Computed values

- titanium disilicide in Fddd, No. 70, Au in solid solution, rich conditions defined by equilibrium with the elemental solids or by vacancy formation energies falling to zero, other intermetallic or compound phases disregarded: RPBE on r²SCAN geometries (remark: the same calculation in r2SCAN missed its lab check) equilibrium activation energy for diffusion by the Si vacancy mechanism, relative to its most stable site (Ti-rich limit) 1.97 eV, Si-rich equilibrium activation enthalpy of diffusion via V_Si, with its most stable site as the zero of energy 2.97 eV
- tantalum disilicide in P6222, No. 180, Co in solid solution, rich conditions defined by equilibrium with the elemental solids or by vacancy formation energies falling to zero, other intermetallic or compound phases disregarded: PBEsol on r²SCAN geometries (remark: the same calculation in r2SCAN missed its lab check) equilibrium activation energy for diffusion by the Si vacancy mechanism, relative to its most stable site (Ta-rich limit) 2.46 eV, Si-rich equilibrium activation enthalpy of diffusion via V_Si, with its most stable site as the zero of energy 4.25 eV